{"compound": "monoclinic Li5NbO5", "space_group": "C2/m, no. 12", "method": "GGA-PBEsol", "volume [Å³ per atom]": 9.6}